First-principles data

HfZr2Zn3 (space group P4/mmm) was studied in DFT-PBEsol (remark: doubtful), where its polarization-averaged intraband plasma energy equals 1.806 eV and its ħω_p,ab equals 1.875 eV. Within DFT-r2SCAN, tetragonal ordered Ta$_{0.5}$Nb$_{0.5}$Au (space group P4/mmm) is found to have a polarization-averaged intraband plasma energy of 6.365 eV, a ħω_p,ab of 6.955 eV, a c-axis Drude plasma frequency of 4.982 eV, a ρ$_{0λ}$ averaged over transport directions of 8.552 10⁻¹⁶ Ω m², a product of resistivity and electron mean free path in the ab plane of 6.925 10⁻¹⁶ Ω m² and a ρλ along the c-axis of 16.13 10⁻¹⁶ Ω m². Within DFT-r2SCAN, trigonal Ga$_2$NP (space group P3m1) (+2.4% equibiaxial strain in (10$\bar{1}$0), other strain components zero) is found to have a polarization-averaged intraband plasma energy of 1.540 eV, a ρ$_{0λ}$ averaged over transport directions of 106.7 10⁻¹⁶ Ω m², a strain-induced change in total energy of 15.41 meV per atom and a mean in-plane stress (negative in compression) of 6.235 GPa. orthorhombic AuAgO$_2$ (space group Pmmm) (at the lattice parameters of AgCuO$_2$) was studied in DFT-PBEsol (remark: doubtful), where its polarization-averaged intraband plasma energy equals 3.268 eV. tetragonal ZrHfSi$_2$As$_2$ (space group P4mm) (at the lattice parameters of HfZrGe$_2$As$_2$) was studied in DFT-PBEsol, where its polarization-averaged intraband plasma energy equals 4.877 eV, its ħω_p,ab equals 5.683 eV, its c-axis Drude plasma frequency equals 2.600 eV, its ρ$_{0λ}$ averaged over transport directions equals 15.10 10⁻¹⁶ Ω m², its product of resistivity and electron mean free path in the ab plane equals 11.27 10⁻¹⁶ Ω m² and its ρλ along the c-axis equals 47.06 10⁻¹⁶ Ω m². Within DFT-r2SCAN, tetragonal InLa$_3$Ag$_2$ (space group P4/mmm) (at the lattice parameters of Mg$_2$La$_3$In) is found to have a polarization-averaged intraband plasma energy of 3.275 eV, a ħω_p,ab of 3.388 eV, a c-axis Drude plasma frequency of 3.036 eV, a ρ$_{0λ}$ averaged over transport directions of 20.57 10⁻¹⁶ Ω m², a product of resistivity and electron mean free path in the ab plane of 19.84 10⁻¹⁶ Ω m² and a ρλ along the c-axis of 22.19 10⁻¹⁶ Ω m². Within DFT-r2SCAN, TaRh2Ga (space group I4/mmm) (remark: doubtful) is found to have a polarization-averaged intraband plasma energy of 2.933 eV, a ħω_p,ab of 1.749 eV and a product of resistivity and electron mean free path in the ab plane of 58.08 10⁻¹⁶ Ω m². Within DFT-r2SCAN, hexagonal AgZn$_3$ (space group P$\bar{6}$m2) is found to have a polarization-averaged intraband plasma energy of 8.229 eV, a ħω_p,ab of 8.139 eV, a c-axis Drude plasma frequency of 8.405 eV, a ρ$_{0λ}$ averaged over transport directions of 9.936 10⁻¹⁶ Ω m², a product of resistivity and electron mean free path in the ab plane of 9.633 10⁻¹⁶ Ω m² and a ρλ along the c-axis of 10.60 10⁻¹⁶ Ω m². Within DFT-r2SCAN, hexagonal BaGeAs (space group P$\bar{6}$m2) is found to have a polarization-averaged intraband plasma energy of 4.655 eV, a ħω_p,ab of 5.160 eV, a c-axis Drude plasma frequency of 3.430 eV, a ρ$_{0λ}$ averaged over transport directions of 18.10 10⁻¹⁶ Ω m², a product of resistivity and electron mean free path in the ab plane of 15.32 10⁻¹⁶ Ω m² and a ρλ along the c-axis of 28.39 10⁻¹⁶ Ω m². monoclinic Al$_5$Ag (space group C2/m) was studied in DFT-r2SCAN (remark: doubtful), where its polarization-averaged intraband plasma energy equals 9.214 eV and its ρ$_{0λ}$ averaged over transport directions equals 7.270 10⁻¹⁶ Ω m². La2CaAl (space group P4/mmm) was studied in DFT-PBEsol (remark: doubtful: two programs disagree under PBEsol), where its polarization-averaged intraband plasma energy equals 3.311 eV and its c-axis Drude plasma frequency equals 3.587 eV. Within N12, tetragonal ordered PdIn$_{0.5}$Ga$_{0.5}$ (space group P4/mmm) is found to have a polarization-averaged intraband plasma energy of 7.111 eV, a ħω_p,ab of 7.317 eV, a ρ$_{0λ}$ averaged over transport directions of 8.998 10⁻¹⁶ Ω m², a product of resistivity and electron mean free path in the ab plane of 8.376 10⁻¹⁶ Ω m² and a ρλ along the c-axis of 10.57 10⁻¹⁶ Ω m². cubic Cu$_4$PtTi (space group F$\bar{4}$3m) was studied in DFT-r2SCAN (remark: doubtful: two programs disagree under PBEsol), where its polarization-averaged intraband plasma energy equals 2.151 eV and its ρ$_{0λ}$ averaged over transport directions equals 39.30 10⁻¹⁶ Ω m². Within DFT-PBEsol, hexagonal strontium disilicide (space group P6$_3$mc) (at the lattice parameters of BaSi$_2$) (remark: doubtful: two programs disagree under PBEsol) is found to have a polarization-averaged intraband plasma energy of 2.081 eV and a ħω_p,ab of 2.032 eV. cubic GaNi$_4$Lu (space group F$\bar{4}$3m) was studied in DFT-PBEsol, where its polarization-averaged intraband plasma energy equals 3.561 eV, its ρ$_{0λ}$ averaged over transport directions equals 11.04 10⁻¹⁶ Ω m², its polycrystalline Poisson's ratio ν (Hill average) equals 0.352, its longitudinal wave speed c$_L$ in a polycrystal equals 4.811 km s⁻¹, its transverse wave speed c$_T$ in a polycrystalline solid equals 2.299 km s⁻¹ and its Debye temperature from elastic constants equals 328.1 K. tetragonal Ru$_2$LaBGe$_2$ (space group P4/mmm) was studied in DFT-r2SCAN, where its polarization-averaged intraband plasma energy equals 4.010 eV, its ħω_p,ab equals 3.562 eV, its c-axis Drude plasma frequency equals 4.783 eV, its ρ$_{0λ}$ averaged over transport directions equals 16.36 10⁻¹⁶ Ω m², its product of resistivity and electron mean free path in the ab plane equals 19.63 10⁻¹⁶ Ω m² and its ρλ along the c-axis equals 12.27 10⁻¹⁶ Ω m².